Simulation summary

According to PBEsol, SiC (Cm, #8) (remark: doubtful: it includes the strain energy of another functional's geometry) has a formation energy from the elements of 0.4 eV atom⁻¹. In experiments on SiC (phase not stated), the formation enthalpy is -62.76 kJ/mol (298 K). At the r²SCAN+D3(BJ) level, YInO3 (R32) shows a formation energy from the elements of -2.8 eV atom⁻¹. At the revPBE+D3(BJ) level, SnGe2Si3N8 (C2, #5) (remark: doubtful: it includes the strain energy of another functional's geometry) shows a formation energy from the elements of -0.4 eV atom⁻¹. At the revPBE level, Pt4GeSi3 (Pm) shows a formation energy from the elements of -0.6 eV atom⁻¹.